With GGA-PBEsol, we obtain for Fe2P-type palladium silicide (101̄0) (5.6 Å thick layer) a surface energy of 1.8 J/m2.
Calculations on Pb substituting for In in InGa3Se3S (space group P3m1) (under +2% of biaxial strain in the (0001) plane (on the ordered crystal's own axes), 1 in 4) with PET-OMat-S+D3(BJ) (machine-learned potential) yield a substitution energy of 1.1 eV.
With GGA-PBEsol, we obtain for rhombohedral magnesium zinc oxide MgZnO₂ (101̄0) (space group #166) (4.3 Å thick layer) an ionization potential of 4.1 eV.
With SCAN, we obtain for rhombohedral VInB₂O₆ (space group #148) a magnetic moment of 0.2 μB/atom.